Simulation summary

- Na4Sc3PaSe8 [R-3m]: r²SCAN N(E<sub>F</sub>) including spin-orbit coupling 0.65 per eV per atom
- MnPt<sub>7</sub>Ge<sub>2</sub>Bi<sub>2</sub> [I4/mmm, no. 139]: r²SCAN N(E<sub>F</sub>) including spin-orbit coupling 0.50 per eV per atom
- Ba<sub>6</sub>Bi<sub>2</sub>PS [P2<sub>1</sub>/c, no. 14]: r2SCAN+rVV10 N(E<sub>F</sub>) including spin-orbit coupling 0.39 per eV per atom
- Ti<sub>5</sub>Fe<sub>4</sub>Pt [P4/mmm, no. 123]: r²SCAN N(E<sub>F</sub>) including spin-orbit coupling 0.62 per eV per atom, cohesion energy calculated with SO coupling 5.04 eV/atom
- CuV<sub>2</sub>Te<sub>4</sub> [Pm, no. 6]: r²SCAN N(E<sub>F</sub>) including spin-orbit coupling 0.43 per eV per atom
- LaRhIrSnP [P4/nmm, no. 129]: r²SCAN N(E<sub>F</sub>) including spin-orbit coupling 0.35 per eV per atom
- LiPb<sub>2</sub>OsO<sub>6</sub> [I4/m, no. 87]: r²SCAN N(E<sub>F</sub>) including spin-orbit coupling 0.21 per eV per atom
- LaScPt2Cu [I-4m2]: r²SCAN N(E<sub>F</sub>) including spin-orbit coupling 0.48 per eV per atom, cohesion energy calculated with SO coupling 5.36 eV/atom
- ScPt<sub>2</sub>Sn [Pmmn, no. 59]: r²SCAN N(E<sub>F</sub>) including spin-orbit coupling 0.50 per eV per atom
- Li<sub>3</sub>CuU<sub>2</sub>S<sub>6</sub> [P-1, no. 2]: r²SCAN N(E<sub>F</sub>) including spin-orbit coupling 0.18 per eV per atom
- Sr<sub>2</sub>IrZn [R3m, no. 160]: r2SCAN+rVV10 N(E<sub>F</sub>) including spin-orbit coupling 0.83 per eV per atom
- CeThIr<sub>2</sub>P<sub>2</sub> [P-3m1, no. 164]: r²SCAN N(E<sub>F</sub>) including spin-orbit coupling 0.64 per eV per atom